{"compound": "K4GaBr5", "space_group": "No. 79", "system": "(001) plane strained biaxially by +3%, remaining dimensions unchanged", "method": "PBEsol", "energy relative to the unstrained structure [meV atom⁻¹]": 7.302, "average in-plane stress (tensile positive) [GPa]": 1.042}
{"compound": "KGeP", "space_group": "No. 160", "method": "HSE06", "computed VBM–CBM gap [eV]": 1.38}
{"compound": "Al2NP", "space_group": "No. 160", "method": "HSE06", "computed minimum vertical band gap [eV]": 0.321, "m_h* (harmonic average over directions) [mₑ]": 0.355}
{"compound": "TiMoSiC3", "space_group": "No. 156", "method": "HSE06", "computed VBM–CBM gap [eV]": 0.00}
{"compound": "LiH", "space_group": "R3m", "system": "-4.5% biaxial strain in the (0001) plane", "method": "r²SCAN", "energy relative to the unstrained structure [meV atom⁻¹]": 12.53, "average in-plane stress (tensile positive) [GPa]": -6.005}
{"compound": "In5Ga2As7", "space_group": "No. 160", "method": "PBEsol", "B_0 [GPa]": 58}
{"compound": "GeSi3O8", "space_group": "No. 47", "method": "HSE06", "computed VBM–CBM gap [eV]": 6.17}
{"compound": "Ba2CuO3", "space_group": "Immm", "method": "HSE03", "N(E) within ~0.2 eV of E_F [states/eV per atom]": 0.096}